First-principles data

Na5Fe3F14 (P2_1/c) was studied in r²SCAN+U, where its a-axis hole effective mass equals 23 m_0 and its m_h* along b equals 28 m_0. wurtzite-derived CdGeN2 was studied in r²SCAN, where its modulus of rigidity equals 75.6 GPa, its modulus of elasticity in tension equals 196 GPa, its Poisson's ratio ν equals 0.30, its ρ equals 6.74 g/cm^3, its hydrostatic bulk modulus equals 162 GPa and its Ranganathan–Ostoja-Starzewski anisotropy index equals 0.19.